DFT results

Al-on-Ga substitutional defect near the amorphous Al2O3/amorphous InGa3Zn2O8 heterointerface, 1.1 Å from interface 1 in a-InGa3Zn2O8, coordinated by 4 O by HSE06 hybrid DFT (remark: one site in one model) => net spin magnetic moment in charge state 0 0.00 μ_B, shortest bond length of the Al atom, to O, charge state 0 1.788 Å, Q(Al) from IAO analysis, charge state 0 1.30 e
F-decorated V_O near the interface of SiO2 on the polar faces of 4H-polytype SiC, 0.7 Å into a-SiO2 from interface 2, SiO2/4H-SiC(000-1) (C face) by HSE06 hybrid DFT (remark: one site in one model) => net spin magnetic moment in charge state +1 0.00 μ_B, shortest bond length of the F atom, to Si, charge state +1 1.628 Å, Q(F) from IAO analysis, charge state +1 -0.50 e
an N vacancy with added 2 H near the interface of Si2N2O on Si(001), 0.2 Å into the Si from interface 1 by HSE06 hybrid DFT (remark: one site in one model; the passivant doesn't stay bonded at the defect; the defect moves or rebonds away from this site) => net spin magnetic moment in charge state +3 0.00 μ_B
interstitial H near the interface of pseudomorphic Si on Si0.75Ge0.25(001), d = 6.8 Å into Si from interface 1, 2-fold Si coordination for q = +1, 1-fold for q = -1 by HSE06 hybrid DFT (remark: one site in one model) => net spin magnetic moment in charge state 0 1 μ_B, shortest bond length of the H atom, to Si, charge state 0 1.630 Å, Q(H) from IAO analysis, charge state 0 -0.11 e, largest local magnetic moment by Hirshfeld analysis, on Si, charge state 0 0.18 μ_B
a regular In atom (as a self-trapping site) near the interface of amorphous HfO2 on amorphous In3GaZn2O8, 3.1 Å into the amorphous In3GaZn2O8 from interface 1, at a site bonded to 5 O by HSE06 hybrid DFT (remark: one site in one model) => net spin magnetic moment in charge state 0 0.00 μ_B
substitutional Co on the W site with an adjacent H adatom in freestanding single-layer 2H-WSe2 by HSE06 hybrid DFT (remark: the spin is unsure; such sites, shapes and spins missed their lab check) => net magnetic moment from spin at q = 0 2 μ_B
a Ge vacancy near the interface of Al2O3 on Ge(001), 3.3 Å into the Ge from interface 1, the upper (001) face of Ge against Al2O3, at a site bonded to 4 Ge by HSE06 hybrid DFT (remark: one site in one model) => net spin magnetic moment in charge state -4 0.00 μ_B, shortest Ge-Ge distance across the vacancy in charge state -4 3.18 Å
H interstitial near the interfaces of HfO2 on SiO2 on Si(110), 0.1 Å into the Si from interface 1, the upper (110) face of Si against SiO2, bonded to 1 O at charge +1, bonded to 1 Si at charge -1 by HSE06 hybrid DFT (remark: one site in one model; its rebonding leaves an atom further out short of a bond) => net spin magnetic moment in charge state 0 1 μ_B, shortest bond length of the H atom, to Si, charge state 0 1.486 Å, Q(H) from IAO analysis, charge state 0 -0.14 e, largest local magnetic moment by Hirshfeld analysis, on Si, charge state 0 0.37 μ_B
interstitial H near the interface of SiO2 on relaxed Si0.25Ge0.75(001), in Si0.25Ge0.75, 0.6 Å from interface 2, bonds to 2 Si in charge state +1, to 1 Si in charge state -1 by HSE06 hybrid DFT (remark: one site in one model) => net spin magnetic moment in charge state +1 0.00 μ_B, shortest bond length of the H atom, to Si, charge state +1 1.592 Å, Q(H) from IAO analysis, charge state +1 -0.18 e
N-on-O substitutional defect near the amorphous SiO2/amorphous InGaZnO4 heterointerface, at a depth of 2.5 Å in amorphous InGaZnO4 from interface 1, with 1 Ga, 1 In and 1 Zn nearest neighbors by HSE06 hybrid DFT (remark: one site in one model) => net spin magnetic moment in charge state +3 2 μ_B, shortest bond length of the N atom, to O, charge state +3 1.231 Å, Q(N) from IAO analysis, charge state +3 -0.24 e, largest local magnetic moment by Hirshfeld analysis, on N, charge state +3 1.01 μ_B
a Si dangling bond (backed by three N) with added F near the interface of Si3N4 on the polar faces of Al0.25Ga0.75N, 1.0 Å into the amorphous Si3N4 from interface 2, the N face, (000-1), of Al0.25Ga0.75N against Si3N4 by HSE06 hybrid DFT (remark: one site in one model) => net spin magnetic moment in charge state +1 1 μ_B, shortest bond length of the F atom, to Si, charge state +1 1.600 Å, Q(F) from IAO analysis, charge state +1 -0.53 e, largest local magnetic moment by Hirshfeld analysis, on N, charge state +1 0.61 μ_B
B incorporated in place of trivalent Si (bonded to three Si) near the interface of the HfO2/Si(001) stack, 0.7 Å deep in Si, interface 2, bottom Si(001)/HfO2 interface by HSE06 hybrid DFT (remark: one site in one model) => net spin magnetic moment in charge state -1 1 μ_B, shortest bond length of the B atom, to Si, charge state -1 2.011 Å, Q(B) from IAO analysis, charge state -1 -0.77 e, largest local magnetic moment by Hirshfeld analysis, on B, charge state -1 0.41 μ_B
free-standing GaS monolayer with an Pd adatom by HSE06 hybrid DFT (remark: such sites, shapes and spins missed their lab check) => net magnetic moment from spin at q = -2 0.0 μ_B, nearest-neighbor distance of the Pd atom (to S) in the -2 charge state 2.27 Å, out-of-plane height of Pd above the monolayer's outer atomic plane in the -2 charge state 0.40 Å, net atomic charge of Pd from Bader analysis, charge state -2 -0.12 e
regular Si-Si bond with added H and NH2 near the interface of nitrided SiO2 on Si(001), 1.2 Å from interface 1 on the Si side by HSE06 hybrid DFT (remark: one site in one model) => net spin magnetic moment in charge state 0 0.00 μ_B
Ga dangling bond (backed by three N) with Zn in place of the Ga near the interface of Al2SiO5 on GaN(0001), at a depth of 0.8 Å in GaN, measured from interface 1 between its Ga face (0001) and Al2SiO5 by HSE06 hybrid DFT (remark: one site in one model) => net spin magnetic moment in charge state 0 0.00 μ_B, shortest bond length of the Zn atom, to N, charge state 0 1.948 Å, Q(Zn) from IAO analysis, charge state 0 1.46 e
near-interface O vacancy in SiO2/Ge(001), 5.3 Å from interface 2 in a-SiO2, coordinated by 2 Si by HSE06 hybrid DFT (remark: one site in one model) => net spin magnetic moment in charge state +2 0.00 μ_B, shortest Si-Si distance across the vacancy in charge state +2 3.95 Å